Relaxed structures from a DFT study of interstitial H in amorphous InGaZnO4 of low density (5.53 g/cm³)

They can include metastable forms and reference structures, such as a clean host or a free molecule. Learned potentials proposed many of the starting structures, and made any amorphous part.

A periodic cell (Ga24HIn24O96Zn24, charge +1), relaxed in r2SCAN:
169
Lattice="13.2654 0 0 0 13.2654 0 0 0 13.2654" pbc="T T T"
In 7.665 1.783 0.054
O 11.396 3.05 0.188
O 2.904 5.667 0.157
Ga 2.83 1.696 0.29
Zn 10.425 9.536 0.682
Zn 13.131 2.258 0.767
O 6.743 8.697 0.788
O 5.565 4.28 0.927
O 6.31 0.472 1.039
O 3.713 8.594 0.959
O 8.752 10.756 1.034
O 8.035 5.725 1.241
Zn 10.026 5.972 1.234
O 1.948 0.398 1.337
O 4.209 11.969 1.257
In 10.075 12.426 1.302
In 5.14 10.015 1.376
Ga 2.368 11.844 1.453
Zn 3.746 4.661 1.611
O 3.224 2.823 1.678
O 9.433 7.84 1.721
O 8.207 2.762 1.845
Zn 10.262 3.044 1.842
Ga 7.15 4.266 1.849
Ga 7.584 7.424 1.765
O 12.174 12.491 1.807
O 11.27 9.798 2.406
Ga 5.447 13.032 2.489
O 10.299 1.248 2.557
O 10.714 4.758 2.567
Zn 3.354 7.74 2.569
O 0.174 2.156 2.685
O 1.486 11.063 2.846
Zn 8.096 10.736 2.878
Zn 12.741 10.885 3.041
O 6.183 11.22 2.966
In 2.322 1.61 3.088
O 3.92 5.92 3.091
Ga 10.172 8.602 3.233
O 6.587 7.344 3.338
O 9.237 12.255 3.345
In 12.129 0.671 3.391
O 3.935 9.861 3.501
O 3.979 0.371 3.571
In 8.532 0.985 3.745
O 6.704 4.481 3.671
O 6.516 0.606 3.936
Ga 5.553 5.939 3.949
O 2.128 7.952 4.007
O 11.214 7.345 4.085
O 8.718 9.333 4.069
Ga 10.964 5.505 4.183
Ga 2.069 9.838 4.166
Zn 0.03 3.149 4.52
Ga 5.252 10.619 4.513
O 0.123 9.736 4.642
O 12.288 12.268 4.595
O 1.903 2.708 4.726
O 9.021 2.702 4.921
Zn 7.349 8.274 4.883
Ga 8.004 4.232 4.978
O 9.28 5.608 5.008
Zn 10.294 11.848 4.962
Ga 5.053 0.578 5.084
O 12.392 4.768 5.12
O 11.962 1.865 5.168
In 2.891 6.67 5.385
O 4.884 6.15 5.635
In 12.037 8.469 5.622
O 5.936 9.406 5.674
O 5.01 12.072 5.713
O 9.45 0.186 5.87
Ga 10.371 1.852 5.986
O 10.926 10.355 5.968
O 2.246 10.536 5.96
In 13.264 11.229 6.145
O 4.6 1.926 6.207
O 1.935 5.099 6.312
In 2.948 3.264 6.413
O 0.155 7.182 6.436
O 7.129 4.341 6.563
Ga 0.111 5.386 6.554
O 7.553 7.286 6.595
Ga 9.205 6.502 6.675
H 2.769 8.927 6.66
O 10.533 7.725 7.048
O 2.849 8.032 7.068
In 3.807 11.179 7.16
Zn 5.886 5.674 7.278
O 1.41 2.429 7.531
Zn 8.576 0.384 7.613
In 6.403 8.797 7.632
O 9.771 5.109 7.719
In 10.093 9.638 7.71
O 12.903 9.743 7.675
O 7.168 1.774 7.767
O 10.012 2.109 7.786
Ga 5.494 2.515 7.778
O 4.475 4.122 7.831
Zn 0.842 8.26 7.801
O 13.082 12.365 7.947
In 8.408 3.511 8.041
O 8.092 9.959 7.959
O 12.952 4.861 8.287
O 2.832 12.548 8.269
In 1.133 0.592 8.427
O 4.71 9.856 8.521
O 5.494 7.114 8.648
Ga 0.682 3.451 8.941
Ga 12.674 10.919 9.111
O 4.819 1.596 9.21
In 3.513 7.878 9.187
O 7.982 12.824 9.235
In 11.029 5.522 9.279
O 10.85 10.633 9.362
Zn 11.038 2.159 9.482
O 7.203 4.27 9.454
O 1.5 8.46 9.522
O 13.009 1.955 9.577
Zn 3.828 4.677 9.573
Zn 7.969 10.863 9.599
Zn 6.33 0.545 9.678
O 2.187 3.476 9.99
Ga 3.207 12.477 10.086
O 11.732 7.265 10.257
O 2.042 0.588 10.385
O 2.807 6.189 10.379
O 10.886 3.842 10.463
O 9.213 6.223 10.521
O 5.032 12.374 10.453
O 10.239 0.867 10.643
Zn 3.663 2.088 10.627
Zn 6.236 7.438 10.559
O 6.979 9.291 10.585
In 0.521 7.076 10.764
In 5.063 10.256 10.751
O 2.972 10.785 10.79
O 0.013 10.975 10.839
Ga 7.958 4.947 10.945
O 4.449 8.281 11.082
Ga 8.752 13.2 11.11
Zn 10.545 10.554 11.236
Zn 0.615 1.536 11.3
O 8.704 11.357 11.333
O 4.301 3.901 11.401
O 0.212 5.167 11.469
O 7.066 0.667 11.582
Ga 10.346 7.226 11.584
Ga 1.476 10.124 11.604
O 6.523 5.97 11.675
In 2.139 4.503 11.891
Zn 11.739 4.502 12.149
O 1.358 8.385 12.205
O 9.777 8.872 12.159
O 3.97 1.088 12.313
Zn 10.865 1.535 12.334
O 7.487 3.608 12.257
Ga 5.761 4.422 12.374
O 12.701 0.811 12.619
In 3.242 7.486 12.561
In 7.778 9.871 12.601
In 5.406 12.882 12.609
O 5.826 10.829 12.699
O 1.424 2.659 12.753
O 10.972 6.133 12.887
O 11.134 11.172 12.939
O 9.33 0.496 13.103
In 12.927 12.107 13.084
O 1.481 11.188 13.197

A periodic cell (Ga24HIn24O96Zn24, charge +1), relaxed in HSE06:
169
Lattice="13.2654 0 0 0 13.2654 0 0 0 13.2654" pbc="T T T"
In 7.657 1.777 0.065
O 2.914 5.674 0.131
O 11.405 3.05 0.208
Ga 2.827 1.699 0.289
Zn 10.427 9.543 0.673
Zn 13.141 2.265 0.765
O 6.757 8.73 0.8
O 5.562 4.299 0.921
O 6.289 0.48 1.038
O 3.728 8.588 0.956
O 8.757 10.769 1.027
O 8.027 5.755 1.22
Zn 10.024 5.987 1.241
O 1.962 0.403 1.349
O 4.2 11.956 1.264
In 10.06 12.431 1.313
In 5.136 10.019 1.366
Ga 2.361 11.848 1.456
Zn 3.742 4.673 1.601
O 3.212 2.831 1.671
O 9.435 7.852 1.73
O 8.209 2.799 1.803
Ga 7.153 4.291 1.823
Ga 7.59 7.446 1.766
O 12.142 12.506 1.813
Zn 10.25 3.046 1.856
O 11.286 9.792 2.393
Ga 5.451 13.029 2.492
O 10.274 1.255 2.604
O 10.705 4.772 2.576
Zn 3.359 7.749 2.576
O 0.173 2.129 2.689
O 1.486 11.051 2.842
Zn 8.094 10.736 2.872
Zn 12.743 10.882 3.047
O 6.173 11.218 2.961
In 2.333 1.619 3.082
O 3.933 5.929 3.083
Ga 10.189 8.611 3.23
O 6.599 7.351 3.336
In 12.111 0.673 3.4
O 9.242 12.246 3.352
O 3.93 9.853 3.501
O 3.992 0.389 3.561
O 6.729 4.507 3.653
In 8.542 0.949 3.817
O 6.525 0.592 3.946
Ga 5.562 5.947 3.937
O 2.136 7.95 4.021
O 11.225 7.365 4.098
O 8.733 9.338 4.058
Ga 10.989 5.525 4.18
Ga 2.066 9.835 4.17
Zn 0.032 3.14 4.506
Ga 5.242 10.618 4.506
O 12.299 12.271 4.597
O 1.91 2.701 4.717
O 0.122 9.735 4.655
O 9.014 2.703 4.935
Zn 7.36 8.29 4.88
Ga 8.027 4.252 4.957
O 9.317 5.608 5.022
Zn 10.309 11.846 4.971
Ga 5.053 0.572 5.08
O 12.413 4.772 5.104
O 11.958 1.865 5.173
In 2.895 6.662 5.381
O 4.881 6.158 5.615
In 12.038 8.476 5.644
O 5.942 9.42 5.668
O 4.989 12.067 5.703
O 9.453 0.198 5.869
Ga 10.374 1.866 5.992
O 10.926 10.356 5.986
O 2.253 10.544 5.953
In 0.012 11.23 6.139
O 4.582 1.907 6.207
O 1.941 5.09 6.29
In 2.943 3.252 6.401
O 0.134 7.172 6.45
O 7.168 4.409 6.542
Ga 0.118 5.381 6.547
O 7.572 7.32 6.595
Ga 9.207 6.507 6.681
H 2.809 8.903 6.661
O 10.518 7.75 7.044
O 2.856 8.014 7.068
In 3.802 11.178 7.156
Zn 5.87 5.679 7.257
O 1.435 2.399 7.529
Zn 8.557 0.418 7.616
In 6.388 8.806 7.617
O 7.164 1.807 7.684
O 9.766 5.131 7.748
In 10.055 9.643 7.698
O 12.939 9.752 7.658
O 10.004 2.126 7.785
Ga 5.48 2.487 7.775
O 4.477 4.099 7.816
Zn 0.86 8.263 7.787
O 13.095 12.359 7.933
In 8.399 3.529 8.005
O 8.069 9.962 7.974
O 12.953 4.826 8.266
O 2.835 12.534 8.273
In 1.142 0.574 8.423
O 4.704 9.863 8.513
O 5.495 7.131 8.636
Ga 0.682 3.423 8.918
Ga 12.669 10.912 9.089
O 4.833 1.586 9.219
In 3.512 7.847 9.196
O 7.969 12.845 9.241
In 11.036 5.497 9.296
O 10.852 10.607 9.341
Zn 11.042 2.149 9.484
O 7.221 4.213 9.458
O 1.503 8.395 9.52
O 13.018 1.926 9.553
Zn 3.831 4.647 9.569
Zn 7.945 10.88 9.603
Zn 6.315 0.525 9.718
O 2.168 3.469 9.988
Ga 3.202 12.462 10.087
O 11.72 7.237 10.267
O 2.047 0.577 10.372
O 2.848 6.165 10.369
O 10.969 3.833 10.475
O 5.02 12.357 10.468
Zn 3.654 2.069 10.631
O 9.218 6.173 10.552
Zn 6.222 7.447 10.562
O 6.96 9.306 10.609
O 10.219 0.888 10.661
In 0.495 7.096 10.791
In 5.045 10.248 10.76
O 2.962 10.784 10.806
O 0.004 10.954 10.814
Ga 7.936 4.922 10.944
O 4.431 8.283 11.083
Ga 8.751 13.203 11.121
Zn 10.547 10.54 11.226
Zn 0.62 1.531 11.29
O 8.712 11.362 11.326
O 4.287 3.869 11.406
O 0.238 5.212 11.523
O 7.065 0.646 11.609
O 6.495 5.946 11.639
Ga 10.331 7.213 11.589
Ga 1.458 10.144 11.616
In 2.147 4.509 11.875
Zn 11.759 4.519 12.18
O 1.359 8.402 12.203
O 9.767 8.866 12.15
O 3.955 1.061 12.32
O 7.459 3.59 12.255
Zn 10.867 1.535 12.353
Ga 5.742 4.411 12.369
O 12.708 0.808 12.614
In 3.23 7.497 12.565
In 7.777 9.892 12.601
In 5.397 12.877 12.622
O 1.432 2.661 12.742
O 5.818 10.836 12.7
O 10.979 6.15 12.901
O 11.136 11.175 12.93
O 9.328 0.503 13.125
In 12.903 12.12 13.111
O 1.451 11.208 13.203

A periodic cell (Ga24HIn24O96Zn24, charge +1), relaxed in r2SCAN:
169
Lattice="13.2654 0 0 0 13.2654 0 0 0 13.2654" pbc="T T T"
In 7.658 1.765 0.063
O 2.959 5.683 0.142
O 11.399 3.024 0.203
Ga 2.837 1.665 0.286
Zn 13.149 2.224 0.735
O 6.754 8.632 0.746
Zn 10.419 9.498 0.663
O 5.579 4.174 0.876
O 8.735 10.717 0.998
O 6.308 0.419 1.066
O 3.693 8.654 1.139
O 1.967 0.351 1.317
O 8.026 5.684 1.269
Zn 10.02 5.939 1.254
In 5.232 10.009 1.3
Ga 2.315 11.774 1.339
O 4.192 11.896 1.277
In 10.058 12.402 1.27
Zn 3.774 4.574 1.564
O 3.259 2.744 1.702
O 12.156 12.508 1.732
Ga 7.581 7.386 1.784
O 9.428 7.8 1.761
O 8.176 2.73 1.871
Zn 10.256 3.034 1.854
Ga 7.117 4.237 1.866
O 11.225 9.795 2.38
O 10.255 1.233 2.548
Ga 5.428 12.995 2.511
O 10.736 4.739 2.596
Zn 3.321 7.563 2.603
O 0.19 2.133 2.663
O 1.425 11.004 2.75
Zn 8.115 10.672 2.84
O 3.958 5.825 3.013
Zn 12.687 10.9 2.966
O 6.181 11.126 2.994
In 2.313 1.546 3.096
In 12.099 0.686 3.338
O 6.551 7.341 3.34
Ga 10.194 8.579 3.259
O 9.173 12.243 3.299
O 3.924 0.21 3.635
H 3.559 11.4 3.639
In 8.477 0.975 3.731
O 6.679 4.489 3.686
O 3.778 10.466 3.824
O 6.461 0.504 3.987
Ga 5.505 5.936 3.981
O 11.252 7.352 4.131
O 2.401 8.131 4.142
O 8.72 9.308 4.079
Ga 11.007 5.509 4.202
Ga 1.877 9.922 4.248
Zn 0.035 3.166 4.518
O 12.179 12.27 4.511
O 0.007 9.723 4.601
O 1.913 2.741 4.682
Ga 5.44 10.711 4.685
O 8.993 2.694 4.901
Zn 7.378 8.205 4.89
Zn 10.214 11.822 4.917
Ga 8.015 4.247 4.961
O 9.309 5.61 5.007
O 11.939 1.895 5.119
O 12.472 4.834 5.141
Ga 4.999 0.469 5.173
O 4.87 6.228 5.669
In 12.072 8.446 5.71
O 5.9 9.288 5.655
O 9.416 0.182 5.831
In 2.921 6.979 5.757
O 1.963 10.962 5.837
O 5.019 12.021 5.933
Ga 10.354 1.84 5.954
O 10.883 10.365 5.962
In 13.111 11.321 6.112
O 4.578 1.915 6.179
In 2.97 3.318 6.351
O 2.028 5.19 6.359
O 0.338 7.282 6.509
O 7.166 4.397 6.553
Ga 0.202 5.471 6.576
O 7.604 7.3 6.626
Ga 9.231 6.47 6.694
O 10.562 7.703 7.081
In 3.56 10.822 7.142
O 2.942 8.465 7.234
Zn 5.89 5.662 7.298
O 1.48 2.402 7.495
Zn 8.559 0.386 7.589
O 7.162 1.783 7.694
O 9.809 5.071 7.718
In 6.4 8.778 7.656
In 10.053 9.623 7.691
O 12.858 9.803 7.655
O 10.011 2.082 7.762
Ga 5.474 2.474 7.756
O 4.498 4.104 7.802
Zn 1.033 8.58 7.791
O 8.064 9.985 7.93
O 12.963 12.454 7.934
In 8.41 3.495 8.018
O 12.995 4.854 8.269
O 2.767 12.355 8.271
In 1.189 0.542 8.375
O 4.81 9.891 8.589
O 5.497 7.095 8.67
Ga 0.709 3.411 8.884
Ga 12.598 11 9.078
O 4.819 1.563 9.193
In 3.509 7.915 9.232
O 7.98 12.842 9.227
In 11.074 5.473 9.278
O 10.791 10.639 9.339
Zn 11.073 2.111 9.448
O 7.223 4.254 9.445
O 13.044 1.917 9.52
Zn 3.776 4.674 9.507
Zn 7.959 10.878 9.572
Zn 6.314 0.507 9.678
O 1.477 8.633 9.655
O 2.178 3.455 9.986
Ga 3.225 12.424 10.053
O 2.709 6.186 10.221
O 2.101 0.581 10.343
O 11.764 7.219 10.262
O 10.965 3.792 10.463
O 9.259 6.173 10.507
O 5.041 12.364 10.477
O 10.25 0.847 10.628
Zn 3.668 2.078 10.612
Zn 6.22 7.397 10.574
O 6.994 9.241 10.584
In 0.562 7.054 10.735
In 5.088 10.233 10.747
O 3.01 10.762 10.828
O 13.252 11.012 10.79
Ga 7.991 4.918 10.934
Ga 8.756 13.195 11.105
O 4.439 8.247 11.16
Zn 10.526 10.524 11.214
Zn 0.66 1.533 11.251
O 8.689 11.345 11.31
O 4.303 3.929 11.351
Ga 1.443 10.034 11.432
O 0.239 5.182 11.537
O 7.066 0.654 11.589
Ga 10.379 7.179 11.579
O 6.571 5.945 11.686
In 2.165 4.511 11.877
O 9.793 8.828 12.145
O 7.512 3.569 12.229
Zn 11.771 4.479 12.165
O 4.01 1.11 12.318
Zn 10.877 1.534 12.31
Ga 5.784 4.388 12.33
O 1.334 8.361 12.251
O 12.726 0.808 12.559
In 7.805 9.814 12.555
In 5.413 12.876 12.599
O 1.456 2.651 12.742
In 3.219 7.575 12.692
O 5.868 10.821 12.685
O 10.959 6.09 12.905
O 11.114 11.143 12.911
In 12.911 12.083 12.982
O 9.33 0.49 13.084
O 1.455 11.146 13.09

A periodic cell (Ga24HIn24O96Zn24, charge +1), relaxed in HSE06:
169
Lattice="13.2654 0 0 0 13.2654 0 0 0 13.2654" pbc="T T T"
In 7.653 1.76 0.07
O 2.964 5.688 0.119
O 11.408 3.023 0.217
Ga 2.832 1.664 0.285
Zn 13.155 2.226 0.736
Zn 10.422 9.502 0.654
O 6.768 8.664 0.756
O 5.578 4.193 0.873
O 8.742 10.728 0.991
O 6.285 0.427 1.059
O 3.713 8.635 1.133
O 1.98 0.353 1.331
O 8.02 5.711 1.251
Zn 10.021 5.955 1.26
In 5.225 10.009 1.29
Ga 2.307 11.778 1.346
O 4.181 11.877 1.292
In 10.051 12.403 1.274
Zn 3.774 4.586 1.556
O 3.243 2.754 1.691
O 12.132 12.515 1.737
O 8.18 2.759 1.833
Ga 7.124 4.258 1.844
Ga 7.587 7.406 1.783
O 9.43 7.812 1.767
Zn 10.248 3.038 1.862
O 11.247 9.783 2.366
Ga 5.433 12.994 2.51
O 10.242 1.244 2.587
O 10.729 4.753 2.602
Zn 3.298 7.563 2.604
O 0.19 2.105 2.668
Zn 8.115 10.68 2.836
O 1.433 10.987 2.755
O 3.974 5.836 3.003
Zn 12.692 10.898 2.974
O 6.174 11.13 2.987
In 2.324 1.559 3.09
In 12.086 0.684 3.346
O 6.569 7.348 3.339
Ga 10.21 8.587 3.254
O 9.186 12.24 3.302
O 3.942 0.237 3.622
H 3.557 11.35 3.589
O 6.704 4.511 3.67
In 8.492 0.95 3.784
O 3.782 10.435 3.821
O 6.476 0.5 3.987
Ga 5.518 5.946 3.965
O 11.258 7.368 4.143
O 8.739 9.318 4.068
Ga 11.024 5.525 4.199
O 2.388 8.115 4.154
Ga 1.873 9.906 4.259
Zn 0.035 3.155 4.505
O 12.199 12.272 4.518
O 0.008 9.723 4.619
O 1.917 2.727 4.681
Ga 5.433 10.721 4.676
O 8.986 2.696 4.911
Ga 8.031 4.263 4.947
Zn 7.391 8.228 4.886
Zn 10.232 11.826 4.926
O 9.34 5.605 5.024
O 11.935 1.89 5.123
O 12.485 4.832 5.126
Ga 5.004 0.481 5.161
O 4.871 6.235 5.647
In 12.07 8.452 5.729
O 5.922 9.318 5.654
O 9.418 0.193 5.829
In 2.929 6.964 5.755
O 1.978 10.934 5.851
O 5.007 12.031 5.915
Ga 10.355 1.852 5.957
O 10.89 10.372 5.982
In 13.127 11.314 6.114
O 4.567 1.911 6.177
In 2.961 3.306 6.346
O 2.029 5.181 6.336
O 7.198 4.45 6.541
O 0.308 7.267 6.52
Ga 0.205 5.461 6.567
O 7.617 7.33 6.622
Ga 9.231 6.478 6.7
O 10.545 7.729 7.074
In 3.572 10.85 7.146
O 2.948 8.411 7.246
Zn 5.875 5.67 7.278
O 1.498 2.381 7.499
Zn 8.54 0.419 7.59
O 7.158 1.817 7.63
In 6.389 8.787 7.643
O 12.889 9.803 7.643
O 9.802 5.097 7.746
In 10.029 9.632 7.684
O 10.004 2.101 7.759
Ga 5.465 2.464 7.753
O 4.494 4.094 7.792
Zn 1.04 8.555 7.79
O 8.052 9.977 7.949
O 12.987 12.438 7.929
In 8.405 3.514 7.991
O 12.993 4.824 8.248
O 2.774 12.363 8.275
In 1.192 0.531 8.376
O 4.803 9.904 8.576
O 5.502 7.113 8.661
Ga 0.705 3.39 8.871
Ga 12.603 10.981 9.066
O 4.832 1.567 9.2
In 3.5 7.888 9.233
O 7.967 12.86 9.229
In 11.08 5.455 9.292
O 10.802 10.615 9.326
O 13.048 1.895 9.503
Zn 11.073 2.107 9.452
O 7.242 4.201 9.453
Zn 3.767 4.65 9.507
Zn 7.935 10.895 9.574
Zn 6.301 0.497 9.706
O 1.475 8.596 9.656
O 2.159 3.449 9.989
Ga 3.219 12.417 10.057
O 2.719 6.17 10.214
O 2.099 0.572 10.335
O 11.761 7.191 10.272
O 11.035 3.787 10.47
O 9.265 6.131 10.538
O 5.029 12.351 10.486
O 10.228 0.87 10.643
Zn 3.66 2.064 10.615
Zn 6.208 7.407 10.573
O 6.971 9.261 10.607
In 5.066 10.226 10.748
In 0.554 7.064 10.757
O 2.998 10.763 10.835
O 13.248 10.994 10.779
Ga 7.973 4.899 10.935
Ga 8.752 13.198 11.11
Zn 0.658 1.526 11.245
O 4.417 8.247 11.153
Zn 10.524 10.513 11.205
O 8.693 11.35 11.303
O 4.288 3.906 11.358
Ga 1.433 10.047 11.449
O 7.065 0.638 11.61
O 0.261 5.217 11.582
Ga 10.371 7.17 11.582
O 6.546 5.925 11.654
In 2.166 4.51 11.87
O 9.783 8.823 12.136
O 7.487 3.555 12.231
Zn 11.786 4.495 12.189
O 3.992 1.081 12.322
Zn 10.877 1.531 12.328
Ga 5.769 4.38 12.327
O 1.339 8.372 12.255
O 12.729 0.799 12.558
In 7.802 9.837 12.555
In 5.409 12.872 12.603
O 1.459 2.647 12.734
In 3.211 7.579 12.691
O 5.853 10.827 12.684
O 10.969 6.109 12.917
O 11.114 11.146 12.903
In 12.893 12.088 12.999
O 9.326 0.493 13.104
O 1.431 11.162 13.101

A periodic cell (Ga24HIn24O96Zn24, charge +1), relaxed in r2SCAN:
169
Lattice="13.2654 0 0 0 13.2654 0 0 0 13.2654" pbc="T T T"
In 7.655 1.777 0.085
O 2.925 5.682 0.129
O 11.402 3.034 0.223
Ga 2.844 1.728 0.287
Zn 10.436 9.497 0.64
Zn 13.15 2.215 0.745
O 6.746 8.68 0.833
O 5.554 4.244 0.916
O 8.777 10.722 1.014
O 6.302 0.47 1.077
O 3.641 8.669 1.051
O 1.954 0.415 1.31
O 8.024 5.707 1.28
Zn 10.017 5.938 1.26
Ga 2.345 11.86 1.321
O 4.2 11.964 1.264
In 10.071 12.417 1.264
In 5.164 10.02 1.417
Zn 3.749 4.675 1.602
O 3.208 2.843 1.69
O 12.175 12.499 1.725
Ga 7.6 7.411 1.813
O 9.45 7.808 1.767
O 8.183 2.757 1.888
Zn 10.259 3.039 1.876
Ga 7.114 4.259 1.877
O 11.315 9.735 2.326
Ga 5.436 13.042 2.527
O 10.27 1.237 2.57
O 10.725 4.752 2.618
Zn 3.318 7.728 2.631
O 0.166 2.118 2.682
O 1.48 11.024 2.729
Zn 8.138 10.693 2.85
Zn 12.746 10.872 2.893
O 3.951 5.967 3.035
O 6.249 11.249 2.973
In 2.315 1.613 3.092
Ga 10.247 8.581 3.247
O 9.236 12.243 3.314
In 12.104 0.639 3.356
O 6.627 7.356 3.395
O 4.108 9.907 3.515
O 3.938 0.334 3.596
O 6.662 4.507 3.7
In 8.489 0.962 3.76
O 6.47 0.551 4.021
Ga 5.523 5.992 3.985
O 2.136 8.183 4.1
O 8.798 9.346 4.087
Ga 2.353 10.092 4.053
Ga 10.979 5.509 4.232
O 11.225 7.353 4.209
H 0.53 8.808 4.345
Zn 0 3.144 4.522
O 12.256 12.156 4.479
O 13.162 9.534 4.56
Ga 5.415 10.672 4.572
O 1.896 2.801 4.679
O 9.001 2.696 4.924
Zn 7.438 8.271 4.918
Zn 10.239 11.797 4.938
Ga 8.001 4.242 4.97
O 9.29 5.609 5.044
O 11.953 1.818 5.149
Ga 4.969 0.477 5.157
O 12.432 4.795 5.164
O 4.846 6.264 5.663
In 2.898 7.008 5.652
O 5.999 9.383 5.684
O 2.059 10.925 5.681
O 9.427 0.161 5.845
O 4.897 11.976 5.8
In 11.901 8.43 5.878
Ga 10.357 1.823 5.972
O 10.87 10.371 6.038
In 13.232 11.277 6.071
O 4.531 1.894 6.201
In 2.96 3.35 6.349
O 2.017 5.236 6.335
O 0.235 7.266 6.508
O 7.173 4.434 6.572
Ga 0.185 5.452 6.572
O 7.572 7.317 6.645
Ga 9.165 6.44 6.747
In 3.589 10.791 7.12
O 10.428 7.729 7.221
O 2.959 8.466 7.167
Zn 5.853 5.67 7.283
O 1.474 2.417 7.484
Zn 8.537 0.379 7.594
O 7.148 1.784 7.631
O 12.946 9.807 7.594
O 9.801 5.048 7.739
Zn 1.053 8.505 7.746
In 6.361 8.781 7.661
In 9.928 9.688 7.741
O 10.005 2.066 7.776
Ga 5.457 2.454 7.753
O 4.493 4.1 7.801
O 13.019 12.428 7.876
In 8.396 3.475 8.023
O 7.966 10.058 7.973
O 2.759 12.318 8.234
O 12.99 4.848 8.274
In 1.202 0.549 8.354
O 4.777 9.873 8.619
O 5.483 7.084 8.675
Ga 0.702 3.407 8.888
Ga 12.636 10.983 9.037
O 4.816 1.552 9.2
In 3.501 7.904 9.209
O 7.962 12.863 9.249
In 11.061 5.457 9.303
O 10.839 10.627 9.335
O 13.047 1.898 9.507
Zn 11.074 2.1 9.452
O 7.224 4.18 9.484
Zn 3.786 4.669 9.518
O 1.474 8.585 9.596
Zn 7.848 10.907 9.638
Zn 6.3 0.51 9.726
O 2.177 3.442 9.983
Ga 3.227 12.405 10.02
O 2.712 6.175 10.226
O 2.11 0.566 10.316
O 11.738 7.217 10.263
O 10.98 3.771 10.483
O 9.245 6.148 10.526
O 5.031 12.35 10.496
O 10.246 0.846 10.64
Zn 3.669 2.074 10.62
Zn 6.202 7.402 10.583
O 6.971 9.25 10.632
In 0.54 7.059 10.709
In 5.055 10.219 10.81
O 2.989 10.757 10.819
O 0.007 11.03 10.76
Ga 7.97 4.901 10.954
O 4.416 8.231 11.141
Ga 8.751 13.206 11.129
Zn 0.673 1.527 11.239
Zn 10.5 10.528 11.199
O 8.672 11.353 11.334
O 4.296 3.925 11.363
O 0.226 5.187 11.514
Ga 1.434 10.067 11.473
O 7.057 0.65 11.617
Ga 10.357 7.18 11.584
O 6.551 5.942 11.682
In 2.15 4.513 11.865
O 9.771 8.834 12.14
Zn 11.776 4.486 12.183
O 1.296 8.377 12.218
O 4.005 1.126 12.329
Zn 10.871 1.569 12.308
O 7.485 3.584 12.279
Ga 5.756 4.406 12.365
O 12.719 0.828 12.547
In 7.773 9.833 12.61
In 5.392 12.873 12.64
O 1.437 2.659 12.726
In 3.18 7.561 12.659
O 5.836 10.815 12.738
O 10.954 6.097 12.911
O 11.115 11.155 12.887
In 12.9 12.106 12.945
O 9.334 0.51 13.096
O 1.449 11.184 13.104
